Simulation summary

Formula  System  Method  Remark  Core-level O 1s binding-energy shift (relative to its element's mean in the defect-free film) [eV]
amorphous InGaZnO₄  O atom (of a hydroxyl; neighbours In at 2.15 Å (which has 6 O), In at 2.25 Å (6 O), In at 2.51 Å (6 O); H at 0.991 Å; 0.99 Å from the defect) at interstitial H (charge +1; as a hydroxyl; nearest metals In at 2.5 Å, In at 2.7 Å, Ga at 2.7 Å, Ga at 2.9 Å and In at 3.1 Å)  LAK ΔSCF on r²SCAN geometries  a learned potential made the glass; without the cell's charged background, about 0.2 eV higher per unit of positive charge  1.62